Relaxed structures from a DFT study of these cases:
- an N vacancy with added O near the interface of Si3N4 on the polar faces of GaN
- an N vacancy near the interface of Si3N4 on the polar faces of GaN

They can include metastable forms and reference structures, such as a clean host or a free molecule. Learned potentials proposed many of the starting structures, and made any amorphous part.

A periodic cell (Ga75H21N145OSi50, net moment 1 μB), relaxed in HSE06:
292
Lattice="11.4786 0 0 -0.4415 11.4701 0 -0.2932 -0.2245 23.9293" pbc="T T T"
H 7.311 10.312 0.024
N 10.177 1.226 0.408
N 0.064 6.629 0.539
N 9.211 4.432 0.687
N 7.043 1.981 0.822
N 0.759 3.552 0.796
N 6.202 5.025 0.782
N 2.203 8.865 0.84
N 10.584 9.653 0.79
N 4.337 11.094 0.795
N 1.747 0.451 0.872
N 3.973 2.73 0.925
N 3.096 5.785 0.868
N 8.351 7.389 0.937
N 5.298 8.091 0.911
N 7.451 10.415 1.015
Ga 8.788 2.51 1.246
Ga 0.429 1.672 1.337
Ga 9.264 10.981 1.318
Ga 2.613 4.076 1.403
Ga 10.985 4.885 1.421
Ga 4.791 6.272 1.423
Ga 1.819 7.034 1.361
Ga 10.18 7.858 1.354
Ga 0.889 10.2 1.397
Ga 6.565 0.286 1.453
Ga 3.434 0.923 1.47
Ga 5.793 3.216 1.467
Ga 7.902 5.6 1.486
Ga 3.951 9.346 1.508
Ga 7.031 8.63 1.57
N 0.381 1.745 3.325
N 8.834 2.516 3.272
N 10.999 4.84 3.337
N 1.721 7.097 3.348
N 10.141 7.858 3.316
N 9.25 10.947 3.3
N 6.565 0.207 3.407
N 3.51 0.958 3.421
N 5.709 3.283 3.411
N 2.594 4.005 3.374
N 7.915 5.568 3.4
N 4.846 6.324 3.392
N 3.939 9.373 3.424
N 0.847 10.132 3.368
N 7.032 8.623 3.473
Ga 1.713 0.463 3.982
Ga 10.124 1.245 3.993
Ga 7.054 2.002 3.974
Ga 3.933 2.752 4.017
Ga 0.836 3.512 3.985
Ga 9.245 4.275 3.989
Ga 6.141 5.053 4.041
Ga 3.049 5.804 3.967
Ga -0.02 6.609 4.017
Ga 8.387 7.353 4.028
Ga 2.15 8.867 4.025
Ga 10.562 9.658 3.979
Ga 7.485 10.437 4.012
Ga 5.257 8.091 4.065
Ga 4.376 11.167 4.065
N 7.033 1.99 5.942
N 0.831 3.514 5.945
N 9.238 4.28 5.939
N 3.042 5.808 5.939
N 10.55 9.653 5.939
N 1.709 0.463 5.959
N 10.115 1.228 5.958
N 3.924 2.752 5.973
N 6.14 5.044 5.977
N -0.045 6.587 5.963
N 8.367 7.353 5.967
N 5.248 8.101 5.997
N 2.151 8.879 5.973
N 7.476 10.419 5.964
N 4.367 11.165 6.007
Ga 6.582 0.213 6.605
Ga 3.468 0.974 6.616
Ga 0.402 1.737 6.62
Ga 8.787 2.497 6.591
Ga 5.695 3.25 6.59
Ga 2.597 4.028 6.595
Ga 11.004 4.792 6.589
Ga 7.909 5.561 6.571
Ga 4.8 6.305 6.602
Ga 1.734 7.087 6.591
Ga 10.127 7.884 6.605
Ga 7.024 8.631 6.582
Ga 3.914 9.376 6.614
Ga 0.83 10.158 6.619
Ga 9.237 10.916 6.613
N 8.772 2.498 8.543
N 5.68 3.238 8.543
N 11.005 4.792 8.541
N 7.894 5.568 8.507
N 4.798 6.29 8.549
N 1.729 7.089 8.534
N 7.007 8.629 8.525
N 6.561 0.195 8.566
N 3.46 0.969 8.574
N 0.401 1.73 8.594
N 2.589 4.021 8.555
N 10.122 7.907 8.554
N 3.904 9.358 8.553
N 0.828 10.151 8.59
N 9.226 10.91 8.574
Ga 9.218 4.302 9.127
Ga -0.043 6.602 9.138
Ga 8.346 7.357 9.123
Ga 5.244 8.082 9.142
Ga 10.099 1.229 9.194
Ga 7.003 1.98 9.189
Ga 3.909 2.753 9.213
Ga 0.846 3.516 9.238
Ga 6.139 5.018 9.155
Ga 3.023 5.801 9.199
Ga 2.144 8.86 9.219
Ga 7.454 10.398 9.192
Ga 4.33 11.143 9.175
Ga 1.72 0.445 9.277
Ga 10.558 9.681 9.285
N 8.345 7.377 11.037
N 10.067 1.24 11.134
N 9.203 4.337 11.051
N 6.145 4.98 11.107
N 3.006 5.8 11.145
N -0.06 6.633 11.058
N 5.246 8.041 11.079
N 4.282 11.088 11.112
N 6.994 1.958 11.157
N 3.9 2.756 11.169
N 0.832 3.527 11.234
N 2.146 8.83 11.176
N 7.43 10.39 11.162
N 1.724 0.426 11.259
N 10.556 9.741 11.319
Ga 10.963 4.864 11.649
Ga 6.477 0.153 11.719
Ga 8.775 2.561 11.691
Ga 7.874 5.62 11.71
Ga 4.799 6.243 11.705
Ga 10.09 7.895 11.733
Ga 6.996 8.582 11.706
Ga 3.93 9.276 11.746
Ga 0.357 1.71 11.841
Ga 5.67 3.215 11.776
Ga 1.674 7.05 11.813
Ga 3.496 0.961 11.855
Ga 2.606 4.05 11.92
Ga 9.127 10.998 11.863
Ga 0.931 10.103 12.003
H 3.761 1.119 13.445
H 0.215 1.509 13.384
N 8.928 2.943 13.543
N 6.091 -0.007 13.551
N 10.786 5.19 13.581
N 8.074 5.764 13.626
N 5.006 6.077 13.602
N 9.979 7.807 13.629
N 6.965 8.263 13.595
N 1.383 7.127 13.734
N 4.043 8.661 13.739
N 2.94 4.262 13.8
N 9.004 -0.01 13.936
N 5.564 3.119 13.875
H -0.027 4.528 14.005
N 1.564 9.811 13.955
H 6.532 3.367 14.103
Si 9.143 4.563 14.071
Si 8.383 7.403 14.146
H 4.254 9.593 14.123
Si 5.476 7.589 14.189
Si -0.235 6.826 14.256
H 0.444 2.646 14.445
Si 4.54 4.63 14.363
Si 2.368 8.329 14.478
H 9.305 10.968 14.482
Si 5.579 1.321 14.577
Si 6.941 11.168 14.627
Si 8.816 1.707 14.703
N 0.543 3.386 15.142
Si 0.893 10.589 15.25
N 7.239 1.363 15.285
Si 2.162 3.897 15.267
N 1.51 0.794 15.52
N 10.665 10.63 15.65
N 9.194 4.312 15.736
N 4.632 0.451 15.901
N 10.09 1.825 15.882
N 3.344 2.728 15.855
N 5.661 7.63 15.899
N 8.441 7.841 15.853
N 6.564 10.16 15.931
N -0.407 6.772 16.003
N 4.679 4.816 16.098
Si 10.604 3.446 16.154
N 2.778 8.032 16.169
Si -0.12 0.788 16.257
Si 3.004 1.169 16.298
H 9.039 5.099 16.35
N 1.931 5.243 16.393
Si 7.004 8.565 16.432
Si 9.787 7.566 16.881
Si 4.348 7.915 16.899
N 1.268 10.02 16.895
Si 5.236 10.851 16.914
Si 4.504 3.328 16.991
H 6.369 2.025 17.072
Si 0.476 5.738 17.143
Si 3.417 5.378 17.207
Si -0.388 10.182 17.274
N 4.214 9.563 17.527
N 11.058 4.2 17.595
Si 2.484 9.15 17.602
N 5.648 2.336 17.727
H 6.79 6.056 17.827
N 10.287 8.894 17.912
N -0.19 0.297 17.972
N 2.585 1.34 17.955
N 9.387 6.42 18.075
N 4.025 6.688 18.102
N 7.019 8.731 18.146
N 6.783 0.098 18.176
N 3.464 3.987 18.21
H 2.03 0.597 18.351
H 8.669 2.184 18.518
N 0.588 6.729 18.581
Si 7.909 6.004 18.78
Si 7.295 10.323 18.856
N 9.565 2.202 18.993
Si 2.673 2.71 18.977
Si 10.023 3.879 19.007
Si 5.865 1.267 19.165
Si 10.231 0.659 19.317
N 8.34 4.438 19.309
N 2.08 8.838 19.342
Si 10.552 6.488 19.363
N 8.905 10.625 19.423
Si 10.072 9.276 19.604
Si 6.451 8.102 19.723
Si 4.251 6.254 19.821
Si 1.586 7.244 19.933
N 4.92 -0.051 19.985
N 1.293 2.99 20.019
N 5.421 4.907 20.15
N 10.909 4.943 20.055
N 3.811 2.316 20.175
N 7.483 6.86 20.239
N 6.416 2.482 20.346
N 2.535 5.827 20.273
N 9.886 7.754 20.3
N 4.848 7.903 20.282
N 6.579 9.737 20.307
Si 7.119 4.054 20.419
N 2.077 0.332 20.559
Si 1.096 4.628 20.614
N -0.069 9.879 20.562
Si 1.677 10.063 20.584
Si 4.935 3.371 20.765
Si 4.734 9.739 20.805
Si 3.72 0.755 20.86
N 10.804 0.894 20.991
Si 0.925 1.536 20.964
H -0.457 10.682 21.063
N 0.689 7.327 21.544
Si 8.684 7.368 21.458
H 0.12 8.172 21.495
N 3.099 9.908 21.682
Si 7.214 10.069 21.903
N 7.395 4.363 22.141
N 8.294 0.257 22.153
N 0.734 4.748 22.319
N 8.181 8.738 22.299
Si 9.728 1.239 22.45
N 4.749 3.648 22.443
N 9.56 6.04 22.366
N 5.496 10.111 22.404
H 7.498 0.788 22.518
N 4.084 0.953 22.522
O 1.003 2.008 22.517
N 9.983 3.026 22.491
H 5.558 6.188 22.589
Si -0.156 6.205 22.65
Si 8.954 4.424 22.835
Si 0.181 3.307 23.022
Si 5.895 4.797 22.958
Si 4.047 10.827 22.976
Si 3.674 2.509 23.126
H 1.971 8.65 23.75
H 10.232 9.417 23.7
H 5.043 7.927 23.823
H 8.001 7.314 23.856

A periodic cell (Ga75H21N145OSi50, charge -1), relaxed in HSE06:
292
Lattice="11.4786 0 0 -0.4415 11.4701 0 -0.2932 -0.2245 23.9293" pbc="T T T"
H 7.235 10.408 0.05
N 0.029 6.581 0.517
N 10.099 1.288 0.628
N 9.164 4.46 0.722
N 0.795 3.466 0.765
N 6.13 5.061 0.803
N 2.162 8.853 0.846
N 10.533 9.661 0.815
N 4.321 11.088 0.803
N 1.717 0.449 0.901
N 6.982 2.009 0.904
N 3.96 2.72 0.945
N 3.059 5.765 0.893
N 8.306 7.405 0.937
N 5.257 8.101 0.935
N 7.409 10.44 1.042
Ga 8.721 2.559 1.284
Ga 10.977 4.814 1.336
Ga 1.769 7.014 1.344
Ga 10.146 7.835 1.333
Ga 0.393 1.655 1.406
Ga 2.6 4.055 1.448
Ga 0.848 10.193 1.399
Ga 9.214 10.998 1.38
Ga 6.529 0.311 1.492
Ga 3.41 0.912 1.484
Ga 5.75 3.252 1.503
Ga 7.855 5.62 1.488
Ga 4.741 6.29 1.456
Ga 3.908 9.351 1.517
Ga 6.996 8.65 1.569
N 8.792 2.525 3.326
N 10.985 4.814 3.296
N 1.691 7.091 3.345
N 10.114 7.848 3.31
N 9.217 10.939 3.349
N 6.532 0.21 3.446
N 3.484 0.954 3.439
N 0.359 1.736 3.38
N 5.669 3.296 3.448
N 2.571 3.998 3.405
N 7.879 5.576 3.411
N 4.809 6.332 3.42
N 3.904 9.374 3.436
N 0.816 10.126 3.378
N 7.001 8.629 3.48
Ga 1.69 0.452 4
Ga 10.086 1.25 4.014
Ga 7.021 2.013 3.993
Ga 3.906 2.746 4.043
Ga 0.806 3.51 3.999
Ga 9.225 4.286 3.981
Ga 3.016 5.805 3.978
Ga -0.052 6.584 3.99
Ga 8.358 7.356 4.024
Ga 2.117 8.858 4.026
Ga 10.534 9.644 3.985
Ga 7.452 10.437 4.035
Ga 6.112 5.063 4.059
Ga 5.228 8.098 4.072
Ga 4.345 11.164 4.082
N 9.219 4.286 5.943
N 10.53 9.646 5.948
N 1.69 0.456 5.977
N 10.092 1.226 5.98
N 7.005 1.991 5.965
N 3.9 2.747 5.996
N 0.81 3.513 5.96
N 6.117 5.046 5.995
N 3.019 5.804 5.95
N -0.068 6.579 5.95
N 8.345 7.355 5.969
N 5.226 8.101 6.007
N 2.128 8.872 5.978
N 7.451 10.417 5.984
N 4.341 11.161 6.024
Ga 6.558 0.212 6.615
Ga 3.445 0.969 6.632
Ga 0.381 1.733 6.625
Ga 8.764 2.501 6.592
Ga 5.671 3.251 6.603
Ga 2.575 4.026 6.605
Ga 10.982 4.79 6.591
Ga 7.89 5.562 6.572
Ga 4.777 6.306 6.609
Ga 1.707 7.08 6.587
Ga 10.107 7.875 6.6
Ga 7.003 8.627 6.589
Ga 3.891 9.371 6.619
Ga 0.809 10.15 6.624
Ga 9.216 10.911 6.617
N 8.754 2.499 8.546
N 10.992 4.788 8.544
N 7.877 5.568 8.509
N 1.713 7.08 8.531
N 6.993 8.624 8.531
N 6.542 0.192 8.574
N 3.444 0.965 8.587
N 0.388 1.727 8.6
N 5.661 3.239 8.554
N 2.575 4.017 8.565
N 4.783 6.287 8.555
N 10.109 7.9 8.552
N 3.891 9.352 8.557
N 0.815 10.144 8.595
N 9.211 10.904 8.578
Ga 9.204 4.303 9.123
Ga -0.056 6.597 9.138
Ga 8.333 7.354 9.124
Ga 5.231 8.078 9.147
Ga 10.083 1.225 9.188
Ga 6.985 1.978 9.188
Ga 3.894 2.749 9.223
Ga 0.832 3.512 9.241
Ga 6.125 5.017 9.162
Ga 3.011 5.797 9.204
Ga 2.133 8.849 9.212
Ga 7.438 10.395 9.193
Ga 4.314 11.136 9.183
Ga 1.704 0.439 9.281
Ga 10.544 9.675 9.284
N 9.195 4.341 11.043
N 8.341 7.374 11.038
N 10.054 1.237 11.126
N 6.139 4.977 11.113
N 3.005 5.794 11.149
N -0.065 6.626 11.056
N 5.244 8.035 11.081
N 4.269 11.08 11.117
N 6.979 1.954 11.152
N 3.891 2.75 11.176
N 0.826 3.523 11.236
N 2.148 8.813 11.161
N 7.418 10.387 11.158
N 1.711 0.42 11.259
N 10.55 9.736 11.314
Ga 10.955 4.858 11.648
Ga 6.465 0.151 11.72
Ga 8.76 2.563 11.669
Ga 7.869 5.619 11.716
Ga 4.797 6.241 11.717
Ga 10.088 7.89 11.73
Ga 6.993 8.579 11.707
Ga 0.343 1.705 11.834
Ga 5.66 3.211 11.783
Ga 1.669 7.04 11.81
Ga 3.926 9.267 11.751
Ga 3.483 0.954 11.866
Ga 2.602 4.045 11.928
Ga 9.115 10.995 11.858
Ga 0.936 10.087 11.982
H 3.732 1.114 13.444
H 0.181 1.524 13.376
N 8.895 2.956 13.509
N 6.081 0.001 13.55
N 10.786 5.176 13.579
N 8.08 5.771 13.63
N 5.024 6.076 13.612
N 9.994 7.797 13.621
N 6.982 8.268 13.594
N 1.393 7.102 13.731
N 4.077 8.638 13.734
N 2.946 4.272 13.802
N 8.991 -0.015 13.896
N 5.566 3.121 13.878
N 1.65 9.777 13.883
H -0.027 4.517 14.004
H 6.537 3.37 14.094
Si 9.139 4.558 14.067
Si 8.399 7.41 14.149
H 4.265 9.574 14.12
Si 5.505 7.585 14.203
Si -0.227 6.812 14.255
H 0.46 2.673 14.419
Si 4.545 4.632 14.374
H 9.308 10.964 14.424
Si 2.405 8.292 14.462
Si 5.596 1.33 14.591
Si 6.939 11.172 14.616
Si 8.811 1.711 14.657
N 0.561 3.381 15.147
Si 0.976 10.56 15.161
N 7.253 1.369 15.269
Si 2.176 3.904 15.274
N 1.586 0.77 15.4
N 10.733 10.588 15.461
N 9.191 4.284 15.727
N 10.122 1.811 15.768
N 3.361 2.734 15.848
N 8.459 7.862 15.847
N 4.659 0.465 15.908
N 5.695 7.647 15.914
N 6.578 10.183 15.933
Si -0.072 0.763 16.048
N -0.409 6.755 15.994
Si 10.606 3.42 16.147
N 4.678 4.828 16.105
N 2.809 8.01 16.152
Si 3.026 1.167 16.266
H 9.034 5.066 16.348
N 1.93 5.244 16.397
Si 7.033 8.6 16.443
N 1.287 9.986 16.812
Si 9.798 7.563 16.878
Si 4.368 7.921 16.902
Si 5.262 10.871 16.943
Si 4.507 3.337 17
H 6.415 2.078 17.124
Si 0.467 5.721 17.144
Si -0.387 10.167 17.119
Si 3.412 5.386 17.221
N 4.217 9.572 17.516
N 11.046 4.186 17.586
Si 2.483 9.14 17.59
N -0.163 0.294 17.707
N 5.659 2.367 17.745
H 6.801 6.062 17.813
N 2.579 1.329 17.915
N 10.311 8.921 17.871
N 9.387 6.421 18.067
N 4.03 6.701 18.105
N 7.083 8.808 18.148
N 6.793 0.135 18.204
N 3.449 3.982 18.203
H 2.076 0.558 18.324
N 0.585 6.737 18.558
Si 7.91 6.002 18.78
Si 7.386 10.409 18.874
N 9.646 2.206 19.017
Si 2.673 2.69 18.967
Si 10.009 3.889 19.013
Si 10.506 0.717 19.147
Si 5.839 1.313 19.2
H 8.653 2.125 19.196
N 2.049 8.839 19.339
N 8.328 4.45 19.356
Si 10.553 6.51 19.357
N 9.037 10.735 19.388
Si 10.109 9.324 19.579
Si 6.508 8.164 19.71
Si 4.254 6.288 19.828
Si 1.569 7.225 19.934
N 4.942 -0.057 20.005
N 1.291 2.959 19.985
N 10.906 4.965 20.028
N 3.875 2.277 20.106
N 5.378 4.931 20.156
N 7.493 6.886 20.212
N 4.895 7.961 20.249
N 2.541 5.835 20.267
N 9.883 7.797 20.274
N 6.692 9.784 20.329
N 6.427 2.527 20.399
Si 7.093 4.131 20.493
N 2.095 0.322 20.556
Si 1.062 4.576 20.6
N -0.055 9.906 20.612
Si 1.71 10.07 20.6
Si 0.683 1.374 20.667
Si 4.915 3.387 20.776
Si 4.789 9.757 20.813
Si 3.721 0.75 20.87
H -0.471 10.525 21.303
N 0.652 7.241 21.539
Si 8.695 7.346 21.455
H 0.077 8.081 21.518
N 3.139 9.896 21.694
H 7.802 0.831 21.895
Si 7.308 10.051 21.953
N 8.533 0.164 22.171
N -0.04 1.587 22.236
N 7.2 4.657 22.169
N 0.622 4.607 22.283
N 9.508 6.003 22.34
N 9.232 2.917 22.364
N 4.65 3.652 22.448
N 8.203 8.681 22.35
N 5.554 10.109 22.415
N 4.16 0.934 22.52
Si -0.225 6.081 22.623
Si 9.722 1.397 22.747
O 2.217 2.649 22.652
H 5.147 6.227 22.674
Si 8.768 4.405 22.84
Si 0.683 3.03 22.971
Si 5.705 4.89 22.975
Si 4.093 10.813 22.979
Si 3.719 2.435 23.164
H 10.154 9.429 23.726
H 4.998 7.918 23.846
H 1.936 8.647 23.756
H 7.962 7.343 23.854

A periodic cell (Ga75H21N146Si50), relaxed in r2SCAN:
292
Lattice="11.4786 0 0 -0.4415 11.4701 0 -0.2932 -0.2245 23.9293" pbc="T T T"
H 7.184 10.405 0.057
N 0.001 6.604 0.53
N 9.986 1.263 0.705
N 9.157 4.41 0.683
N 1.611 0.433 0.842
N 3.817 2.695 0.815
N 0.764 3.512 0.818
N 6.075 5.005 0.765
N 2.113 8.857 0.838
N 10.466 9.654 0.821
N 4.263 11.082 0.778
N 6.935 1.991 0.856
N 3.02 5.768 0.865
N 8.261 7.368 0.926
N 5.212 8.083 0.907
N 7.351 10.419 1.051
Ga 10.096 7.829 1.346
Ga 3.319 0.896 1.437
Ga 0.347 1.673 1.415
Ga 8.622 2.561 1.41
Ga 5.632 3.196 1.422
Ga 10.946 4.851 1.379
Ga 4.706 6.273 1.432
Ga 1.745 7.021 1.361
Ga 0.786 10.18 1.399
Ga 9.147 10.945 1.447
Ga 6.465 0.297 1.485
Ga 2.574 4.07 1.466
Ga 7.803 5.58 1.456
Ga 3.866 9.34 1.502
Ga 6.945 8.618 1.562
N 10.94 4.818 3.315
N 1.66 7.086 3.348
N 10.075 7.841 3.312
N 6.488 0.204 3.434
N 3.43 0.946 3.396
N 0.313 1.737 3.373
N 8.741 2.524 3.364
N 5.608 3.271 3.386
N 2.538 3.997 3.407
N 7.839 5.554 3.378
N 4.777 6.321 3.396
N 3.869 9.366 3.42
N 0.775 10.121 3.371
N 9.173 10.929 3.379
N 6.963 8.617 3.469
Ga 1.647 0.445 4.005
Ga 10.051 1.242 4.038
Ga 6.952 2.005 4.005
Ga 3.862 2.729 4.038
Ga 0.772 3.51 4.008
Ga 9.185 4.294 4.008
Ga 6.067 5.037 4.031
Ga 2.99 5.803 3.988
Ga -0.083 6.59 4.008
Ga 8.316 7.34 4.018
Ga 2.084 8.857 4.027
Ga 10.501 9.632 4.005
Ga 7.399 10.424 4.046
Ga 5.191 8.086 4.066
Ga 4.296 11.159 4.067
N 2.997 5.801 5.949
N 1.662 0.454 5.972
N 10.066 1.225 5.987
N 6.973 1.989 5.962
N 3.874 2.739 5.985
N 0.785 3.51 5.96
N 9.194 4.285 5.951
N 6.091 5.035 5.969
N -0.09 6.578 5.956
N 8.318 7.347 5.958
N 5.201 8.096 5.997
N 2.104 8.872 5.973
N 10.505 9.642 5.955
N 7.421 10.414 5.985
N 4.311 11.16 6.007
Ga 6.526 0.208 6.619
Ga 3.419 0.964 6.636
Ga 0.358 1.732 6.638
Ga 8.735 2.5 6.601
Ga 5.642 3.249 6.608
Ga 2.552 4.022 6.608
Ga 10.961 4.79 6.602
Ga 7.859 5.559 6.575
Ga 4.759 6.3 6.606
Ga 1.688 7.081 6.594
Ga 10.081 7.87 6.608
Ga 6.978 8.621 6.59
Ga 3.869 9.369 6.618
Ga 0.787 10.147 6.634
Ga 9.19 10.907 6.626
N 8.743 2.5 8.548
N 10.982 4.789 8.548
N 7.865 5.567 8.506
N 4.776 6.288 8.549
N 1.705 7.083 8.532
N 6.985 8.624 8.527
N 6.53 0.193 8.572
N 3.431 0.966 8.586
N 0.377 1.728 8.604
N 5.649 3.24 8.553
N 2.564 4.017 8.562
N 10.098 7.9 8.553
N 3.881 9.355 8.553
N 0.806 10.146 8.599
N 9.201 10.906 8.579
Ga 9.193 4.305 9.132
Ga -0.063 6.599 9.143
Ga 8.324 7.353 9.13
Ga 5.224 8.081 9.146
Ga 10.073 1.227 9.198
Ga 6.977 1.98 9.193
Ga 3.883 2.749 9.227
Ga 0.823 3.513 9.25
Ga 6.116 5.019 9.166
Ga 3.003 5.798 9.202
Ga 2.126 8.852 9.22
Ga 7.43 10.396 9.194
Ga 4.302 11.138 9.187
Ga 1.694 0.441 9.293
Ga 10.534 9.676 9.289
N 8.348 7.375 11.041
N 10.059 1.243 11.132
N 9.197 4.346 11.05
N 6.143 4.984 11.113
N 3.01 5.798 11.143
N -0.056 6.631 11.058
N 5.252 8.046 11.077
N 4.272 11.09 11.119
N 6.988 1.959 11.153
N 3.893 2.753 11.176
N 0.829 3.526 11.242
N 2.154 8.82 11.168
N 7.427 10.393 11.155
N 1.713 0.426 11.27
N 10.555 9.74 11.315
Ga 6.473 0.154 11.715
Ga 8.768 2.568 11.684
Ga 10.961 4.865 11.654
Ga 7.871 5.624 11.726
Ga 4.801 6.255 11.708
Ga 10.098 7.895 11.732
Ga 7.004 8.588 11.705
Ga 5.666 3.215 11.776
Ga 1.68 7.044 11.812
Ga 3.936 9.278 11.755
Ga 3.485 0.96 11.876
Ga 0.345 1.71 11.852
Ga 2.608 4.051 11.927
Ga 9.125 10.999 11.867
Ga 0.939 10.092 11.994
H 3.757 1.116 13.446
H 0.186 1.536 13.388
N 6.113 -0.007 13.545
N 8.936 2.959 13.528
N 10.808 5.19 13.586
N 8.1 5.78 13.64
N 5.042 6.105 13.599
N 10.025 7.811 13.626
N 7.015 8.288 13.594
N 1.427 7.101 13.736
N 4.1 8.664 13.739
N 2.975 4.28 13.793
N 9.036 -0.015 13.902
N 5.601 3.133 13.858
N 1.645 9.783 13.899
H 0.003 4.527 14.001
H 6.577 3.381 14.064
Si 9.162 4.568 14.081
H 4.287 9.605 14.121
Si 8.43 7.423 14.151
Si 5.535 7.607 14.201
Si 4.584 4.65 14.346
Si -0.194 6.825 14.262
H 0.477 2.681 14.428
H 9.348 10.959 14.439
Si 2.428 8.303 14.464
Si 5.632 1.329 14.579
Si 6.978 11.168 14.606
Si 8.852 1.711 14.675
N 0.588 3.392 15.156
Si 0.974 10.573 15.178
N 7.286 1.37 15.263
Si 2.209 3.904 15.265
N 1.6 0.784 15.405
N 10.738 10.612 15.536
N 9.224 4.308 15.746
N 10.142 1.823 15.823
N 3.412 2.741 15.833
N 4.698 0.459 15.903
N 5.74 7.655 15.914
N 8.505 7.868 15.855
N 6.622 10.184 15.928
N -0.361 6.777 16.01
Si -0.042 0.787 16.121
N 4.745 4.842 16.071
Si 3.063 1.171 16.24
Si 10.636 3.438 16.168
N 2.846 8.017 16.154
H 9.069 5.098 16.358
N 1.982 5.246 16.399
Si 7.082 8.608 16.447
N 1.322 9.998 16.826
Si 9.84 7.584 16.893
Si 4.41 7.927 16.896
Si 5.312 10.87 16.935
Si 4.591 3.347 16.96
H 6.508 2.092 17.093
Si 0.525 5.738 17.149
Si 3.482 5.393 17.191
Si -0.341 10.189 17.182
N 4.269 9.575 17.519
N -0.385 4.201 17.605
Si 2.531 9.156 17.579
N 5.749 2.382 17.714
N -0.083 0.32 17.801
H 6.851 6.037 17.811
N 2.615 1.344 17.881
N 10.342 8.938 17.913
N 9.431 6.438 18.088
N 4.092 6.697 18.095
N 6.872 0.132 18.196
N 3.552 4 18.179
N 7.157 8.816 18.155
H 2.093 0.593 18.305
N 0.632 6.747 18.577
Si 7.958 5.982 18.78
Si 2.747 2.715 18.898
Si 7.463 10.423 18.903
Si 10.091 3.895 19.047
Si 5.896 1.299 19.16
N 9.777 2.214 19.15
Si 10.664 0.746 19.299
H 8.786 2.101 19.331
N 2.103 8.848 19.327
N 8.383 4.431 19.363
Si 10.596 6.527 19.375
N 9.108 10.77 19.484
Si 10.147 9.338 19.623
Si 6.561 8.156 19.693
Si 4.307 6.277 19.811
N 1.4 3.065 19.914
Si 1.622 7.257 19.937
N 5.022 -0.124 19.969
N 3.961 2.224 20.009
N 10.962 4.989 20.072
N 5.433 4.895 20.15
N 7.521 6.86 20.22
N 4.946 7.937 20.237
N 2.597 5.868 20.281
N 9.915 7.804 20.309
N 6.746 9.761 20.341
N 6.472 2.477 20.401
N 2.198 0.306 20.479
Si 7.117 4.083 20.454
Si 1.16 4.641 20.601
N -0.004 9.912 20.636
Si 1.751 10.068 20.577
Si 4.932 3.35 20.748
Si 3.82 0.706 20.791
Si 4.796 9.698 20.8
Si 1.02 1.567 20.851
H -0.382 10.658 21.215
Si 8.71 7.339 21.454
N 0.697 7.299 21.567
H 0.157 8.164 21.554
H 7.74 0.743 21.698
N 3.144 9.832 21.684
Si 7.252 9.962 21.987
N 8.395 0.132 22.21
N 9.357 2.872 22.223
N 7.216 4.468 22.189
N 10.795 2.238 22.29
N 0.727 4.71 22.316
N 9.529 5.981 22.338
N 1.845 2.211 22.411
N 4.491 3.619 22.385
N 8.197 8.636 22.396
N 5.529 10.029 22.427
N 4.197 0.899 22.454
Si -0.182 6.148 22.639
H 5.23 6.16 22.596
Si 8.798 4.437 22.834
Si 9.433 1.288 22.928
Si 5.657 4.788 22.941
Si 3.482 2.337 23.01
Si 0.611 3.172 23.031
Si 4.067 10.774 22.955
H 1.883 8.636 23.745
H 10.073 9.421 23.731
H 7.921 7.338 23.844
H 4.957 7.913 23.816
